First-principles data

Measurements on BaSi2 (Pnma) find a formation enthalpy of -36.6 kcal/mol (298 K). According to SevenNet-0 (machine-learned potential), orthorhombic BaSi2 (Pnma) has a formation energy of -0.39 eV/atom.

According to GGA-PBE, a (101)-oriented surface of ScMo2Ga4 (#139) (8.2 Å thick film) has a work function Φ of 4.72 eV.